DFT results

r2SCAN meta-GGA predicts that 4H-SiC (P63mc) with Ga on 6.25% of the C sites (3.0×10²¹ cm⁻³) (periodic array of neutral dopants, site beside 4 Si (hexagonal), at the undoped r2SCAN lattice, site symmetry 3m, no spin-orbit coupling) (remark: not checked against measurements; another form is close in energy, and other methods may prefer it; the valence band edge is ill-defined) has a calculated mean energy of the second-lowest majority-spin impurity band in the gap (above the valence band edge) of 1.56 eV, a calculated bottom of the second-lowest majority-spin impurity band in the gap (above the valence band edge) of 0.59 eV, a calculated top of the second-lowest majority-spin impurity band in the gap (above the valence band edge) of 2.34 eV, a filling of the second-lowest majority-spin impurity band in the gap of 70 %, a share on Ga of the second-lowest majority-spin impurity band in the gap of 36 % and a neighbor-atom character around Ga of the second-lowest in-gap impurity band in the majority-spin channel of 31 %.